We ran HSE06@PBE on orthorhombic LiAuO [Fddd, #70] (at 10 GPa) and found that its theoretical E_g (direct) is 0.524 eV.
When a sheet of CdCl2 is calculated with PBE0@PBE, the theoretical E_g (direct) is 6.165 eV.
We ran r2SCAN on InCl [Cmcm] and found that its theoretical E_g (direct) is 1.272 eV.
We ran PBE0@PBE on wurtzite ZnS and found that its theoretical E_g (direct) is 4.212 eV. In the lab, it shows a band gap of 3.91 eV (2H, 2 K, gap at Gamma).
When monoclinic SnSi2O6 [C2, #5] (at the lattice parameters of GeSi2O6) is calculated with PBEsol, the theoretical E_g (direct) is 3.462 eV.
We ran GW (G0W0 from LDA) on cubic GaN (+1.5% uniaxial strain parallel to [111]) and found that its theoretical E_g (direct) is 2.632 eV. When unstrained GaN (zincblende, F-43m) is measured, the band gap is 3.23 eV (direct, modulated photoreflectance).
When tetragonal PtSe [P42/mmc, #131] (at the lattice parameters of PtS) is calculated with PBEsol, the theoretical E_g (direct) is 0.767 eV.
When Sc2O3 [R-3c] (-2% uniaxial strain along [0001]) is calculated with revTPSS, the theoretical E_g (direct) is 4.489 eV. As measured, unstrained Sc2O3 (Ia-3) has a band gap of 6.0 eV (approximate).
We ran PBE on Pb2ZrTiO6 [Amm2] and found that its theoretical E_g (direct) is 2.260 eV.
We ran GW (G0W0 from PBE) on ZnTiO2Cl2 [Pmm2] and found that its theoretical E_g (direct) is 4.475 eV.
We ran revTPSS on cubic ordered K1.5Li0.5O [Pn-3m, #224] (at 4 GPa) and found that its theoretical E_g (direct) is 1.906 eV.
When Sn2HfGeN4 [Cm] is calculated with HSE06@PBE, the theoretical E_g (direct) is 2.135 eV.